DFT results

When AlSe [Fm-3m] is calculated with SCAN+rVV10, the density of states within about 0.2 eV of the Fermi level is 0.435 states/eV per atom and the mean Fermi velocity is 8.711 10⁵ m/s.
When Y2CuZn4Ga3 [P-4m2] is calculated with PET-OMat-S (machine-learned potential), the shear modulus (Hill average) is 31.59 GPa, the Young's modulus (Hill average) is 83.60 GPa, the elastic constant C11 is 115.7 GPa, the elastic constant C12 is 46.07 GPa, the elastic constant C13 is 69.94 GPa and the elastic constant C33 is 108.1 GPa.